- orthorhombic Er3Os (space group No. 62): r2SCAN meta-GGA field gradient Vzz (Os) 13.7 ×10²¹ V/m², field gradient's asymmetry (Os) 0.19, quadrupole coupling size (Os) 284 MHz, highest NQR line (Os) 143 MHz
- monoclinic Ba3LaIr2O9 (space group No. 15): r2SCAN meta-GGA field gradient Vzz (Ir) 31.2 ×10²¹ V/m², field gradient's asymmetry (Ir) 0.12
- CuNiAuO4 (space group Imma): r2SCAN+U field gradient Vzz (Au) -11.9 ×10²¹ V/m², field gradient's asymmetry (Au) 0.49, quadrupole coupling size (Au) 157 MHz, highest NQR line (Au) 81.6 MHz
- SrEuMnO4 (space group I4mm): r2SCAN+U field gradient Vzz (Sr) -3.91 ×10²¹ V/m², quadrupole coupling size (Sr) 28.8 MHz, highest NQR line (Sr) 4.80 MHz, field gradient Vzz (Mn) 3.19 ×10²¹ V/m², quadrupole coupling size (Mn) 25.4 MHz, highest NQR line (Mn) 7.63 MHz
- hexagonal Sc6PtSn2 (space group No. 189): r2SCAN meta-GGA field gradient Vzz (Pt) 35.5 ×10²¹ V/m², field gradient's asymmetry (Pt) 0.00
- tetragonal PdAuZn (space group No. 107): r2SCAN meta-GGA field gradient Vzz (Au) -3.11 ×10²¹ V/m², field gradient's asymmetry (Au) 0.00
- tetragonal PdAuBi (space group No. 107): r2SCAN meta-GGA field gradient Vzz (Au) -9.40 ×10²¹ V/m², field gradient's asymmetry (Au) 0.00
- tetragonal Ba2IrN (space group No. 123): r2SCAN+rVV10 field gradient Vzz (Ir) -56.9 ×10²¹ V/m², field gradient's asymmetry (Ir) 0.00
- triclinic C24H37AuCl4O10 (space group No. 2): r2SCAN+rVV10 field gradient Vzz (Au) 8.28 ×10²¹ V/m², field gradient's asymmetry (Au) 0.65, quadrupole coupling size (Au) 110 MHz, highest NQR line (Au) 58.5 MHz
- hexagonal Ca3PtIn3Ge2 (space group No. 189): r2SCAN meta-GGA field gradient Vzz (Pt) 9.05 ×10²¹ V/m², field gradient's asymmetry (Pt) 0.00
- triclinic NiIrSe6 (space group No. 2): r2SCAN meta-GGA field gradient Vzz (Ir) 6.14 ×10²¹ V/m², field gradient's asymmetry (Ir) 0.82
- monoclinic Ca4IrZn (space group No. 15): r2SCAN meta-GGA field gradient Vzz (Ir) -31.1 ×10²¹ V/m², field gradient's asymmetry (Ir) 0.03, quadrupole coupling size (Ir) 613 MHz, highest NQR line (Ir) 307 MHz
- hexagonal CaAuBi (space group No. 186): r2SCAN+rVV10 field gradient Vzz (Au) 5.41 ×10²¹ V/m², field gradient's asymmetry (Au) 0.00
- BaAu6Sn8 (space group R-3): r2SCAN meta-GGA field gradient Vzz (Au) 13.0 ×10²¹ V/m², field gradient's asymmetry (Au) 0.29
- Zr2IrZn (space group Amm2): r2SCAN meta-GGA field gradient Vzz (Ir) 24.1 ×10²¹ V/m², field gradient's asymmetry (Ir) 0.48, quadrupole coupling size (Ir) 476 MHz, highest NQR line (Ir) 247 MHz
- tetragonal BaRhZn (space group No. 129): r2SCAN meta-GGA field gradient Vzz (Zn) 5.48 ×10²¹ V/m², quadrupole coupling size (Zn) 16.2 MHz, highest NQR line (Zn) 4.85 MHz